Computed values

Within HSE06, AlPS$_2$Te$_2$ (space group C2) (+3% biaxial strain parallel to (001)) is found to have a theoretical VBM–CBM gap of 1.04 eV.